Computed values

r²SCAN+D3(BJ) predicts that monoclinic indium monoselenide (InSe) in C2/m, #12 ((100) plane strained biaxially by +1.5%) (remark: doubtful: it relaxed to a cell whose proportions differ from the given one's by over 8%) has an energy relative to the unstrained cell of 2.006 meV/atom and a mean in-plane stress, positive in tension of 0.775 GPa.
DFT (r2SCAN) predicts that tetragonal Au<sub>8</sub>CrZr in P4/m, #83 has a density of 16.27 g/cm³, a mean distance to the nearest neighbour of 2.878 Å, a lattice constant a of 6.569 Å, a lattice constant c of 4.065 Å and a mean distance from the Cr site to its 12 nearest neighbours of 2.892 Å.
DFT (r2SCAN) predicts that tetragonal Ni<sub>2</sub>SrSi<sub>2</sub> in I4/mmm, #139 has a volume of 17 Å³/atom.
PET-OMAD-S+D3(BJ) (machine-learned potential) predicts that tetragonal AlInCu<sub>2</sub>Te<sub>4</sub> in I-42m, #121 has a lowest optical phonon at the zone centre (negative if imaginary) of 41.86 cm⁻¹, a mean lattice thermal conductivity at 300 K of 7.633 W/(m K), a lattice thermal conductivity across the c axis at 300 K of 7.975 W/(m K), a lattice thermal conductivity along the c axis at 300 K of 6.949 W/(m K) and a mean lattice thermal conductivity at 300 K with a single isotope of each element of 7.758 W/(m K).